MgLiSb (P4/nmm, #129) by PBE+D3(BJ) → volume 20 Å³ per atom
Hf2CaBaO6 (P4/mmm, #123) by LDA → volume 14 Å³ per atom
SrLi4Se2Cl2 (P4/mmm, #123) by PBEsol → volume 23 Å³ per atom
MoTiN (Imma, #74) by SevenNet-l3i5 (machine-learned potential) → volume 12 Å³ per atom